DFT results

- Nb3Ni5Sb5 in P1, Mo substituting for Nb (site 1 of 2), 1 in 6: MS-B86bl (remark: doubtful: it includes the strain energy of another functional's geometry) substitutional energy 1.52 eV
- Nb$_6$Fe$_2$CuNi in Fmm2, orthorhombic: GGA-PBEsol calculated electronic band gap 0.00 eV
- MnPt5P in P4/mmm, Ag substituting for Pt (11-fold site), 1 in 20: r²SCAN near-Fermi-level density of states (DOS, window half-width ≈ 0.4 eV) 0.357 states/eV per atom, spin polarization ratio near the Fermi energy 22.50 %, largest single-site spin moment (m$_{max}$) 4.304 Bohr magnetons
- MgHg$_2$S$_3$ in Cmc2$_1$, orthorhombic, (100)-oriented surface, 6.1 Å thick layer: HSE12 valence band maximum below the vacuum level 6.92 eV
- InGaSe3 in Cc, (010) surface, 6.0 Å film: SOGGA valence band maximum below the vacuum level 5.76 eV
- Fr$_4$OCl$_2$ in I4/mmm, tetragonal: PET-MAD-S 1.6 (machine-learned potential) lowest zone-centre optic mode frequency (negative when imaginary) -29.83 1/cm
- RuPtNi2 in P4/mmm: PET-OMat-S (machine-learned potential) arithmetic mean of the Voigt and Reuss shear moduli 101.7 GPa, VRH-averaged elastic modulus E 266.4 GPa, elastic modulus C$_{11}$ 397.6 GPa, elastic modulus C$_{12}$ 141.2 GPa, elastic modulus C$_{13}$ 183.1 GPa, elastic modulus C$_{33}$ 296.7 GPa
- TaMoS$_3$Se in Cm, monoclinic, freestanding sheet, number of layers: 1: rVV10 near-Fermi-level density of states (DOS, window half-width ≈ 0.2 eV) 0.575 states/eV per atom